First-principles data

When MgCd₂Se₃ (Cmc2₁, orthorhombic) is calculated with r2SCAN meta-GGA, the lowest Γ-point phonon frequency excluding acoustic modes (imaginary reported as negative) is 38.65 1/cm. We ran PET-OMAD-S (machine-learned potential) on TaMoSi₂As₂ (P4mm, tetragonal) and found that its lowest Γ-point phonon frequency excluding acoustic modes (imaginary reported as negative) is 114.7 1/cm.